DFT results

* Ba$_2$Pt$_2$In$_3$Sn (Cm, #8): DFT-r2SCAN mean Bader basin volume (Ba) 28.3 Å³, mean Bader basin volume (Pt) 27.6 Å³, mean Bader basin volume (In) 26.3 Å³, mean Bader basin volume (Sn) 27.8 Å³
* UVB$_4$ (Pbam, #55): DFT-r2SCAN mean Bader basin volume (U) 17.1 Å³, mean Bader basin volume (V) 9.1 Å³, mean Bader basin volume (B) 8.5 Å³
* NbRh (Amm2, #38): DFT-r2SCAN mean Bader basin volume (Nb) 13.5 Å³, mean Bader basin volume (Rh) 18.0 Å³
* PaReAl$_2$ (P2$_1$/m, #11): DFT-r2SCAN mean Bader basin volume (Pa) 21.8 Å³, mean Bader basin volume (Re) 31.3 Å³, mean Bader basin volume (Al) 10.9 Å³